Computed values

[r2SCAN meta-GGA] Rb3H6TeO6Cl3 (space group R-3c): quadrupole coupling size (H) = 0.240 MHz, highest NQR line (H) = 0.186 MHz, field gradient Vzz (Te) = -3.37 ×10²¹ V/m², field gradient's asymmetry (Te) = 0.00, field gradient Vzz (Cl) = -2.48 ×10²¹ V/m², field gradient's asymmetry (Cl) = 0.31
[r2SCAN meta-GGA] AlC₂TaTi₂ (space group P6₃/mmc, hexagonal): quadrupole coupling size (Ta) = 430 MHz, highest NQR line (Ta) = 92.1 MHz, field gradient Vzz (Al) = -4.24 ×10²¹ V/m², field gradient's asymmetry (Al) = 0.00, quadrupole coupling size (Al) = 15.0 MHz, highest NQR line (Al) = 4.51 MHz
[r2SCAN meta-GGA] xenotime O₄PY (space group I4₁/amd, tetragonal): quadrupole coupling size (O) = 5.57 MHz, highest NQR line (O) = 1.66 MHz
[r2SCAN meta-GGA] SrCaRu2Si4 (space group Pm): quadrupole coupling size (Ca) = 0.209 MHz, highest NQR line (Ca) = 0.043 MHz
[r²SCAN+rVV10] K₃NaSe₆Th₂ (space group C2/m, monoclinic): quadrupole coupling size (Th) = 902 MHz, highest NQR line (Th) = 265 MHz
[r²SCAN+U] CoO₆OsSr₂ (space group P-1, triclinic): quadrupole coupling size (Co) = 94.5 MHz, highest NQR line (Co) = 20.0 MHz
[r2SCAN meta-GGA] NiPd₃Ti (space group C2/m, monoclinic): quadrupole coupling size (Ni) = 12.2 MHz, highest NQR line (Ni) = 6.34 MHz
[r2SCAN meta-GGA] ordered MgGa₀.₅Al₀.₅ (space group C2/m, monoclinic): quadrupole coupling size (Al) = 1.64 MHz, highest NQR line (Al) = 0.490 MHz
[r²SCAN+rVV10] Ba₂NbS₄ (space group I4/mmm, tetragonal): quadrupole coupling size (Nb) = 16.9 MHz, highest NQR line (Nb) = 2.81 MHz
[r2SCAN meta-GGA] Ca₂OSnSr (space group P4/mmm, tetragonal): quadrupole coupling size (O) = 1.18 MHz, highest NQR line (O) = 0.355 MHz
[r²SCAN+rVV10] C₁₄H₁₈BrClN₂ (space group P-1, triclinic): quadrupole coupling size (Cl) = 4.74 MHz, highest NQR line (Cl) = 2.45 MHz
[r²SCAN+U+rVV10] NaMnInBr4 (space group P21/m): quadrupole coupling size (Mn) = 11.2 MHz, highest NQR line (Mn) = 2.97 MHz, field gradient Vzz (In) = -2.96 ×10²¹ V/m², field gradient's asymmetry (In) = 0.66, quadrupole coupling size (In) = 55.2 MHz, highest NQR line (In) = 8.86 MHz